Computed values

We ran r2SCAN + transition-state theory with r2SCAN vibrations on Al3Y (space group No. 194) (0.2 at% Y above stoichiometry) (remark: this method missed its lab check on diffusion in compounds; a lower path may exist) and found that its activation energy for net-transport (non-tracer) diffusion of Al along the c axis at 300 °C is 1.58 eV, its log10 of the mass-transport (non-tracer) diffusion coefficient of Al along the c axis in cm²/s at 100 °C is -24.5, its log10 of the mass-transport (non-tracer) diffusion coefficient of Al along the c axis in cm²/s at 300 °C is -17.3, its log10 of the mass-transport (non-tracer) diffusion coefficient of Al along the c axis in cm²/s at 400 °C is -15.2, its D0 of Al for net transport (not tracer), ∥ c is 0.0003 cm²/s and its activation volume ΔV* of the net-transport diffusion coefficient of Al along c (not the tracer coefficient) is 0.44 atomic volumes.
We ran PBEsol + transition-state theory with r2SCAN vibrations on AuAl (space group P21/m) (stoichiometric crystal, cell with β = 92°) (remark: the same calculation in r2SCAN missed its lab check on diffusion in compounds; a lower path may exist) and found that its Arrhenius activation energy at 300 °C of the net-transport (not tracer) diffusivity of Al (across (100)) is 1.87 eV, its log10 of the net-transport (not tracer) diffusivity of Al in cm²/s at 100 °C (across (100)) is -26.0, its log10 of the net-transport (not tracer) diffusivity of Al in cm²/s at 300 °C (across (100)) is -17.1 and its log10 of the net-transport (not tracer) diffusivity of Al in cm²/s at 400 °C (across (100)) is -14.7.
When AlCu3 (space group No. 59) (0.2 at.% Cu excess, a < b) is calculated with PBEsol + transition-state theory with r2SCAN vibrations (remark: the same calculation in r2SCAN missed its lab check on diffusion in compounds; leaves out a mechanism that could be faster; a lower path may exist), the Ea of the net-transport (non-tracer) diffusivity of Al along a at 300 °C is 2.54 eV, the log10 of the mass-transport (non-tracer) diffusion coefficient of Al along the a axis in cm²/s at 100 °C is -32.7, the log10 of the mass-transport (non-tracer) diffusion coefficient of Al along the a axis in cm²/s at 300 °C is -22.1 and the log10 of the mass-transport (non-tracer) diffusion coefficient of Al along the a axis in cm²/s at 400 °C is -18.7.
When Re2Al (space group I4/mmm) (stoichiometric crystal) is calculated with r2SCAN + transition-state theory with r2SCAN vibrations (remark: this method missed its lab check on diffusion in compounds; a lower path may exist), the local Arrhenius slope −kB ∂ln D/∂(1/T) at 300 °C for net-transport, non-tracer D of Al within the basal plane is 5.60 eV, the common logarithm of the basal-plane net-transport diffusivity (not the tracer value) of aluminum in cm²/s at 100 °C is -75.0, the common logarithm of the basal-plane net-transport diffusivity (not the tracer value) of aluminum in cm²/s at 300 °C is -48.7, the common logarithm of the basal-plane net-transport diffusivity (not the tracer value) of aluminum in cm²/s at 400 °C is -41.3, the D0,⟂c(Al), net-transport diffusion coefficient, not tracer is 4 cm²/s and the Va of basal-plane D_Al (net-transport diffusivity, not tracer) is 1.09 atomic volumes.
We ran RPBE + transition-state theory with r2SCAN vibrations on Al3Zr (space group I4/mmm) (stoichiometric crystal, D023 structure) (remark: the same calculation in r2SCAN missed its lab check on diffusion in compounds; a lower path may exist) and found that its local Arrhenius slope −kB ∂ln D/∂(1/T) at 300 °C for net-transport, non-tracer D of Al within the basal plane is 2.34 eV, its common logarithm of the basal-plane net-transport diffusivity (not the tracer value) of aluminum in cm²/s at 100 °C is -33.5, its common logarithm of the basal-plane net-transport diffusivity (not the tracer value) of aluminum in cm²/s at 300 °C is -22.4 and its common logarithm of the basal-plane net-transport diffusivity (not the tracer value) of aluminum in cm²/s at 400 °C is -19.4.
When Al4Ca (space group I4/mmm) (0.2 at.% excess Ca) is calculated with PBEsol + transition-state theory with r2SCAN vibrations (remark: the same calculation in r2SCAN missed its lab check on diffusion in compounds; a lower path may exist), the activation energy for net-transport (non-tracer) diffusion of Al along the c axis at 300 °C is 0.27 eV, the log10 of the mass-transport (non-tracer) diffusion coefficient of Al along the c axis in cm²/s at 100 °C is -7.4, the log10 of the mass-transport (non-tracer) diffusion coefficient of Al along the c axis in cm²/s at 300 °C is -6.1 and the log10 of the mass-transport (non-tracer) diffusion coefficient of Al along the c axis in cm²/s at 400 °C is -5.7.
We ran RPBE + transition-state theory with r2SCAN vibrations on tantalum trialuminide (space group No. 139) (D0_22 structure, 0.2 at.% excess Ta) (remark: the same calculation in r2SCAN missed its lab check on diffusion in compounds; a lower path may exist) and found that its activation energy for net-transport (non-tracer) diffusion of Al along the c axis at 300 °C is 2.27 eV, its log10 of the mass-transport (non-tracer) diffusion coefficient of Al along the c axis in cm²/s at 100 °C is -32.5, its log10 of the mass-transport (non-tracer) diffusion coefficient of Al along the c axis in cm²/s at 300 °C is -21.8 and its log10 of the mass-transport (non-tracer) diffusion coefficient of Al along the c axis in cm²/s at 400 °C is -18.8.
We ran r2SCAN + transition-state theory with r2SCAN vibrations on Al3Os2 (space group No. 139) (0.2 at% Al above stoichiometry) (remark: this method missed its lab check on diffusion in compounds; a lower path may exist; uses lower magnetic states in which it wasn't relaxed) and found that its activation energy for net-transport (non-tracer) diffusion of Al along the c axis at 300 °C is 3.71 eV, its log10 of the mass-transport (non-tracer) diffusion coefficient of Al along the c axis in cm²/s at 100 °C is -55.2, its log10 of the mass-transport (non-tracer) diffusion coefficient of Al along the c axis in cm²/s at 300 °C is -37.7, its log10 of the mass-transport (non-tracer) diffusion coefficient of Al along the c axis in cm²/s at 400 °C is -32.9, its D0 of Al for net transport (not tracer), ∥ c is 8e-06 cm²/s and its activation volume ΔV* of the net-transport diffusion coefficient of Al along c (not the tracer coefficient) is 0.77 atomic volumes.